{"compound": "intermediate species in Mo–O bond rupture via HCl attack on MoO2(OH)-OMoO2OH (a molecular model of MoO3) in aqueous medium", "system": "3 further explicit waters, etchant at 1 mol/L, its parts already together, a path on which the metal first binds the new group; at this point: with the bond whole and a new group other than water on the metal", "method": "ωB97M-V/SMD//B3LYP-D4", "Mo(central)–O(leaving) Wiberg index": 0.62, "IAO charge on the central Mo atom [e]": 1.77, "IAO atomic charge on the departing O atom [e]": -0.78, "new-bond Mo–Cl Wiberg index": 0.61}
{"compound": "the first transition state in the aqueous cleavage of the Mo-O bond of MoO2(OH)-OMoO2OH (a cluster model of MoO3) by H2O2 (keeping its O-O bond)", "system": "3 further explicit waters, etchant at 1 mol/L, a path on which the metal first binds the new group; at this point: Mo-O forms", "method": "ωB97M-V/SMD//B3LYP-D4", "Mo(central)–O(leaving) Wiberg index": 0.76, "IAO charge on the central Mo atom [e]": 1.94, "IAO atomic charge on the departing O atom [e]": -0.81, "Wiberg bond index of the forming Mo–O bond": 0.04}